Q: What does r²SCAN+rVV10 give for a Pbcn ZrO$_{2}$ (001) slab in vacuum (4 cation layers) (orientation given in the axes of a 5.0 × 5.6 × 5.2 Å cell, both faces clean) (remark: not checked against measurements)?
A: The energy of the crystal that it was cut from relative to the bulk monoclinic (P21/c) phase is 142.5 meV per cation.

Task: estimate the PBEsol on r²SCAN+rVV10 geometries result for a free-standing Hf$_{0.5}$Zr$_{0.5}$O$_{2}$ slab (parent phase: polar orthorhombic Pca21, orientation: (011), cation layers: 8) ([001] polar axis, layer-by-layer Hf/Zr ordering, O → 2 F exchange on both faces (1 per face per 37 Å²), faces assigned by as-cut polarity) (remark: not checked against measurements).
Answer: energy of the crystal that it was cut from relative to the bulk monoclinic (P21/c) phase 55.2 meV per cation

Q: What does PBEsol on r²SCAN+rVV10 geometries give for a free-standing (011) film of 4 cation layers cut from polar orthorhombic (Pmn21) HfO2 (indexed on a 3.4 × 5.1 × 3.8 Å cell, bare, faces named by its polarization as cut) (remark: not checked against measurements)?
A: The energy of the crystal that it was cut from relative to the bulk monoclinic (P21/c) phase is 115.1 meV per cation.